DFT results

When Me3SiH/bare Pd(111) (coverage 0.95 per nm², reacted: split into SiC3H9 (on Pd) and H (on Pd), 1 Si-H bond opened) is calculated with rev-vdW-DF2 (remark: the same calculation in r2SCAN+rVV10 missed its lab check; other products may be lower), the energy change on reactive adsorption of the gas-phase molecule (negative if exothermic) is -1.87 eV.
We ran r2SCAN ΔSCF on HSE06 geometries on an O atom (bonded to 2 Al at 1.69 to 1.71 Å with an angle of 121°; 3.2 Å from the defect's centre; 2.4 Å into the amorphous Al2O3 from the interface) at a Si dangling bond (backed by two Si and one O) (charge 0; spin moment 1 μB; 0.6 Å into the Si from the interface) in a stack of Al2O3 on Si(001) (remark: atoms' shifts narrowly missed their lab check; one small model of the interface; the mean of any spin-split line) and found that its O 1s binding energy shift relative to the average inside the defect-free amorphous Al2O3 is -1.25 eV.
We ran r²SCAN on a Ga atom (bonded to 5 O at 1.85 to 2.10 Å) (the lower in coupling of 2 such) in amorphous Ga2O3 (defect-free, quenched sample 7) (remark: such values missed their lab check; a learned potential made the glass) and found that its quadrupole interaction constant C_Q of the ⁷¹Ga nucleus is -16.1 MHz and its ηQ is 0.49.
We ran GGA-PBEsol on Cu_Si at the coincidence-site-lattice interface between Si-terminated NiSi2(111) and Ti-terminated TiN(111) (one solute atom per 0.88 nm², matched at 7:12 surface cells, rotated by 10.9°, TiN strained by -2.8% and -2.8%) (remark: the same calculation in r2SCAN missed its lab check; an idealized interface, with no sites tried inside the TiN; the conductor would break within itself first) and found that its Rice-Wang embrittlement energy per solute atom, signed negative for embrittlers and positive for cohesion enhancers, solute ending up on the NiSi2 fracture surface is 0.02 eV.
When Co adatom at a close-packed Ta(110) step is calculated with transition-state theory on RPBE with PBEsol's prefactor (remark: the same calculation in r2SCAN+rVV10 missed its lab check on barriers; functionals disagree on its spin), the terrace diffusion hop rate per path at 25 °C is 7400 s⁻¹, the terrace diffusion hop rate per path at 100 °C is 370000 s⁻¹, the terrace diffusion hop rate per path at 250 °C is 3.2e+07 s⁻¹ and the terrace diffusion hop rate per path at 400 °C is 3.8e+08 s⁻¹.
We ran HSE06 on the aluminum-fluorine pair (Al(Ge)–F(O)) in α-quartz GeO2 (charge +1, spin 1/2, about C1 symmetry, nucleus: Ge with 4 O at 1.72 to 1.84 Å, 1.84 Å from the atom with the most spin) (remark: HSE06, which gave the structure, may spread the hole too far; the isotropic part lacks core polarization) and found that its isotropic hyperfine coupling A_iso of the ⁷³Ge nucleus is 11.7 MHz and its b(⁷³Ge) (hyperfine tensor with A∥ = a + 2b) is 0.36 MHz.
When a (100)-oriented tetragonal Hf0.5Zr0.5O2 film (P42/nmc) sandwiched between short-circuited tantalum-terminated TaN(111) electrodes (8 cation planes thick, ordered alloy, clamped to the polar phase's lattice, pseudocubic indices, fourfold axis in the plane along the polar phase's long axis, rock-salt TaN strained to fit the film, abrupt single-domain model, at the wider of its two interfaces) is calculated with r2SCAN+rVV10 (remark: not checked against measurements; some inner layers became distorted; an electrode reconstructed), the height of the first electrode layer above the film's outermost cations is 2.72 Å, the buckling of the first electrode layer is 0.34 Å, the Bader charge per unit area of the electrode half nearer the interface is 4.23 e/nm², the average Bader charge of the film's outermost O atoms is -1.36 e and the furthest extent of the film's oxygen beyond its last cation layer towards the electrode is 1.55 Å.
When the reaction SiI3N(C(CH3)(NCH3))(CH3)* → Me-amd* + SiI3* on Co/Si-terminated CoSi2(110) (Me-amd: N,N'-dimethylacetamidinate) is calculated with harmonic transition-state theory on RPBE//rev-vdW-DF2 (remark: a lower, chelated state may have been missed; the saddle is mainly another motion than the bond's breaking; further bonds break past the saddle; the reactant is unbound in this method, so this means little), the log10 of the forward rate constant in s⁻¹ at 200 °C is 13.0, the log10 of the forward rate constant in s⁻¹ at 300 °C is 13.1 and the log10 of the forward rate constant in s⁻¹ at 400 °C is 13.1.
When SiF4 on the bare (111) surface of bixbyite Y2O3 (coverage 0.52 per nm², intact) is calculated with rev-vdW-DF2//r2SCAN+rVV10 (remark: not checked against measurements; at best metastable, as a reacted form is lower in r2SCAN+rVV10), the adsorption energy E_ads (negative = exothermic) is -2.06 eV.
When the band of the Hf-O stretch of O bonded to two Hf and Ru (mixed with the antisymmetric Hf-O stretch of O bonded to three Hf and Ru; Ru-O stretch of O bonded to two Hf and Ru; the higher in wavenumber of 2 such; one mode per cell) at the reacting site after the step O-H* + RuCp2 → O-Ru(C5H5)* + CpH on HfO2(-111) (monoclinic, hydroxylated, terminal OH 2.3/nm², bridging OH 2.3/nm²) (1.3 nm² cell) is calculated with rev-vdW-DF2 (remark: such values missed their lab check in r2SCAN+rVV10; the product may have lower forms; less sure, as it couples to atoms that were held), the harm. freq. is 563 1/cm.
We ran r2SCAN+rVV10//rev-vdW-DF2 on OCHC(C)CHO(ads) → CCCHO(ads) + HCO(ads) on Ir(100) (remark: the same calculation in rev-vdW-DF2 missed its lab check) and found that its activation energy from the adsorbed reactant is 0.88 eV.
When an O atom (in C10H10O3Y; bonded to 2 O) of the adsorbed product of the step O-Y(C5H5)2* + O3 → O-Y(C5H5)(C5H5O3)* (earlier: YCp3 binds at O-H and loses Cp as CpH) on α-cristobalite SiO2(101) with 4.9 single silanols per nm² (coverage 0.61 per nm²) is calculated with r2SCAN ΔSCF on r2SCAN+rVV10 geometries (remark: its lab check passed, but had no case like this; the product may have lower forms; less sure, as electrons probably drifted into a level that the hole pulls down), the O 1s core ionization energy (relative to the vacuum level of the surface with no adsorbate, calibrated using one experimental peak) is 539.90 eV, the ΔBE(O 1s) vs. the substrate peak is 1.93 eV and the relaxation contribution to the O 1s chemical shift with respect to the substrate peak is -0.73 eV.
We ran PBEsol ΔSCF on r2SCAN geometries on Al on Si's site next to interstitial F in 4H-SiC (P63mc) (4H polytype, charge 0, on the Si site with 4 C at 1.88 to 1.89 Å, atom: C with 1 F at 1.46 Å and 3 Si at 1.86 to 1.88 Å, 1.5 Å from the defect) (remark: such values missed their lab check) and found that its C 1s core-level shift relative to the same site in the perfect crystal is 1.97 eV and its C 1s binding energy minus its site-averaged value in the defect-free lattice is 2.00 eV.
We ran DD-PBE0 on HSE06 geometries on the yttrium-nitrogen pair (Y(Al)–N(i)) in wurtzite AlN (P63mc, no. 186) (charge +2, spin 1/2, about C1 symmetry, nucleus: Al with 5 N at 1.86 to 2.14 Å and 2 Al at 2.61 to 2.62 Å, 1.88 Å from the atom with the most spin) and found that its ²⁷Al quadrupolar coupling constant is 11.7 MHz and its Voronoi spin population of the atom is 0.011 electrons.
We ran ωB97X-D3(BJ) on the pre-reaction complex for the gas-phase abstraction reaction Si(OCH3)4 + O → Si(OCH2)(OCH3)3 + OH (triplet) and found that its molar entropy at 298 K and 1 bar referenced to the isolated reactants is -92.9 J/(mol K), its net Hirshfeld charge on the first reactant moiety is -0.02 e and its sum of atomic spin populations over the first reactant is 0.05.
When CH3CC adsorbed on Al/Ni-terminated NiAl(110) precovered with 5.3 Al(CH3) per nm² (0.94 nm² cell) is calculated with RPBE//rev-vdW-DF2 (remark: the same calculation in rev-vdW-DF2 missed its lab check on clean surfaces), the formation energy (reference species: CH4(g), H2(g)) is 4.83 eV and the adsorption energy difference from the bare surface (positive if weaker) is 0.31 eV.
When a surface Ti atom (bonded to 7 Si, and to F and C of the adsorbate; level with the adsorbate-free surface's top heavy atom; one of 2 alike) beside intact adsorbed CF2 on pristine (001) facet of C54-type TiSi2 (coverage 0.64 per nm²) is calculated with RPBE ΔSCF on r2SCAN+rVV10 geometries (remark: its lab check passed, but had no case like this; the thin slab distorts; the surface is metastable, as it has a lower form; its calibration, in a metal, may not carry over; at best metastable, as a reacted form is lower), the Ti 2p3/2 core-level binding energy relative to EF (calibrated against one experimental peak) is 453.87 eV.
When a vacancy of Sb next to interstitial H in zinc-blende GaSb (F-43m) (charge 0) is calculated with r²SCAN, the Sb Bader charge (mean of 2 atoms, 4.8 Å from defect centre) is -0.33 e, the q_Bader(Ga) for one atom 5.3 Å from the defect center is 0.29 e and the q_Bader(Ga) for one atom 5.7 Å from the defect center is 0.30 e.
We ran r²SCAN on a Ga atom (neighbours O at 1.81, 1.83, 1.85 and 1.87 Å; nearest metal Ga at 2.95 Å; 2.35 Å from the defect) at interstitial H (charge +1; as a hydroxyl; nearest metals Ga at 2.3 Å, Ga at 2.4 Å, Ga at 2.7 Å, Ga at 2.8 Å and In at 2.9 Å) in non-crystalline In-Ga oxide of metal composition In:Ga = 1:1 (remark: not checked against measurements; a learned potential made the glass; without the cell's charged background, about 0.2 eV higher per unit of positive charge; with the core hole its sign may differ) and found that its initial-state chemical shift of the Ga 1s binding energy from its mean in the defect-free film is 0.62 eV and its ΔEB(Ga 1s, initial state) with respect to the same site in the defect-free cell is 0.69 eV.
We ran r²SCAN on a Ga atom (bonded to 4 O; 2.72 Å from the defect) at interstitial H (charge -1; as H on metal; nearest metals Ga at 1.5 Å, Ga at 2.7 Å, Ga at 2.8 Å, Ga at 2.9 Å and Ga at 3.1 Å) in non-crystalline In-Ga oxide of metal composition In:Ga = 1:5 (remark: such values missed their lab check; a learned potential made the glass; usually not the lowest form at this charge; the sign means little, as η is near 1) and found that its quadrupole interaction constant C_Q of the ⁷¹Ga nucleus is -17.0 MHz and its ηQ is 0.90.
We ran r2SCAN+rVV10 on the reaction SnH4(g) → SnH3* + H* (dissociative adsorption) at the two atoms of the upper terrace's last dimer (bare Si and bare Si) on Si(001)-(2×1):H surface with SB steps of the rebonded type, bare only at the reaction site (4.73 nm² cell) (remark: not checked against measurements) and found that its adsorption energy before reaction, E(adsorbed) − E(separated) is -0.38 eV and its ΔE_rxn from the separated reactants to the product is -2.56 eV.
We ran r2SCAN+rVV10 on polar o-Hf0.5Zr0.5O2 with 6.25% of the cations replaced by Gd and 1.56% of the O sites left vacant as compensation ((001) film at +2% biaxial strain, one quasi-random Hf15Zr15Gd2O63 cell, lowest unconstrained path found for polarization reversal in 32 formula units) (remark: 4f levels left out) and found that its volume per cation site at the transition state is 35.04 Å³ and its calculated electronic band gap (at the transition state) is 3.83 eV.
When the gas-phase silylation Sb(N(CH3)2)3 + SiH4 → Sb(N(CH3)2)2(SiH3) + HN(CH3)2 is calculated with ωB97X-D3(BJ), the entropy of activation at 298 K and 1 bar (singlet pathway, from separated reactants) is -132.7 J/(mol K) and the zero-point energy of the singlet transition state relative to the separated reactants is -1.7 kJ mol⁻¹.
We ran LC-ωPBE-D3(BJ)/SMD//B3LYP-D4 on HF2⁻ attack on Si(SiH3)3–Br (molecular model of silicon after a halogen etch) in water with rupture of the Si–Br bond (2 further explicit waters, etchant at 1 mol/L, associative path) (remark: this method missed its lab check; the change with temperature is unreliable; rough, as its top isn't a saddle) and found that its log10 k (Eyring, per bond, k in s⁻¹, 80 °C, 1 M etchant) is 6.7.